Computed values

Formula	Symmetry	Case	Theory	Remark	Result
Pd8Au2AlIn	#2	-	LAK	doubtful: it includes the strain energy of another functional's geometry	formation energy per atom -0.31 eV/atom
AgGaSeTe	#9	3 GPa	HSEsol	-	theoretical bandgap energy 1.31 eV